First-principles data

DFT-r2SCAN gives InGaPAs [Pmm2, No. 25] (3/3 SL) a v_t (polycrystal) of 2.816 km/s and a Debye temperature from elastic constants of 322.3 K.